Crystal & Symmetry & System & Functional & Remark & Result \\
\hline
Ir₃Rh & Pm-3m & - & HSE12s & - & volume 13.7 Å³ per atom \\
Eu₂FeH₆ & Fm-3m & - & r2SCAN & without LO-TO splitting & top optical phonon 1619 cm⁻¹ \\
ZnHgO₂ & C2/c & -3% biaxial strain in the (001) plane & r2SCAN & doubtful & mean electronic relative permittivity 6.229; long-wavelength refractive index (mean over directions) 2.496 \\
NbMo₂CrO₆ & R3 & on the lattice of VMo2CrO6 & r2SCAN & doubtful & net moment 0.10 μB per atom \\